DFT results

| crystal | symmetry | theory | remark | mixing energy relative to Ni$_{4}$Zn$_{3}$Ge and Ni$_{4}$Hg$_{3}$Ge in the I4/mmm structure [meV atom⁻¹] |
|---|---|---|---|---|
| Ni$_{8}$Zn$_{5}$HgGe$_{2}$ | Cmmm, no. 65 | GGA-PBEsol | doubtful: the cell and its end members may not have kept one structure | 32.63 |
| Ni$_{8}$ZnHg$_{5}$Ge$_{2}$ | Amm2, no. 38 | r²SCAN | doubtful: the cell and its end members may not have kept one structure | 32.45 |